Computed values

With r2SCAN+rVV10, we obtain for a Si dangling bond (backed by three Si, a model of the Pb1 centre) near the interface of Si4O5N2 on Si(001) (1.0 Å into the Si from interface 2, total charge 0, reaction: among the atoms of Si-F + H2O, a step that breaks Si-F and Si-O and forms Si-O and Si-F) (remark: one path at one site in one model; a more direct path may be much lower; not checked against measurements) an energy of the transition state relative to the neutral passivated site alone and H2O in the gas of 1.92 eV.
Calculations on a Si dangling bond back-bonded to three O atoms near the interface of SiO₂ on the polar (0001) and (000-1) faces of 4H-SiC (4.6 Å into the amorphous SiO2 from interface 1, the Si face, (0001), of 4H-SiC against SiO2, total charge 0, reaction: Si-Cl + H2O → Si-OH + HCl) with RPBE (remark: one path at one site in one model; an end point may not be fully relaxed; a higher saddle may be missing; not checked against measurements) yield an energy of the transition state relative to the neutral passivated site alone and H2O in the gas of 1.56 eV.
Calculations on an As DB (AsGaIn back-bonded) near Al₂O₃/In₀.₅Ga₀.₅As(001) with As termination (1.3 Å into the In0.5Ga0.5As from interface 1, the upper As-terminated (001) face of In0.5Ga0.5As against Al2O3, total charge 0, reaction: As-H + H2O → As-OH + H2) with RPBE (remark: one path at one site in one model; an end point may not be fully relaxed; more than one step, with one saddle converged; not checked against measurements) yield an energy of the transition state relative to the neutral passivated site alone and H2O in the gas of 1.79 eV.
Calculations on silicon dangling bond backed by one germanium, one oxygen and one silicon atom near the interface of HfO₂/SiO₂ on Si₀.₇₅Ge₀.₂₅(001) strained to the silicon lattice (0.6 Å into the Si0.75Ge0.25 from interface 1, the upper (001) face of Si0.75Ge0.25 against SiO2, total charge 0, reaction: Si-H + H2O → Si-OH + H2) with HISS (remark: one path at one site in one model; not checked against measurements) yield an energy of the transition state relative to the neutral passivated site alone and H2O in the gas of 2.00 eV.
Calculations on near-interface Ge dangling bond (back bonds: 2 Ge, 1 O) in GeO₂ on Ge(001) (0.9 Å into the Ge from interface 1, total charge 0, reaction: Ge-H + H2O → Ge-OH + H2) with r2SCAN+rVV10 (remark: one path at one site in one model; an end point may not be fully relaxed; more than one step, with one saddle converged; not checked against measurements) yield an energy of the transition state relative to the neutral passivated site alone and H2O in the gas of 0.91 eV.